At the r²SCAN+rVV10 level, K3Al2As3 (space group P2_1/m, No. 11) shows a wave-like tunneling fraction of the lattice thermal conductivity at 300 K from r2SCAN with van der Waals corrections of 15 %, a mean relative phonon linewidth at 300 K (dispersion-corrected r2SCAN) of 2.8 %, a phonon MFP at 50% of cumulative κ_L at 300 K from the Boltzmann transport equation with r2SCAN of 9.7 nm, a direction-averaged phonon thermal conductivity of the isotopically pure crystal at 300 K from the Boltzmann transport equation with r2SCAN of 1.25 W/mK, a relative weight of four-phonon processes in the scattering of heat-conducting phonons at 300 K (r2SCAN Boltzmann transport) of 10 % and a highest principal lattice thermal conductivity (LTC) at 300 K from an r2SCAN phonon BTE calculation of 1.71 W/mK.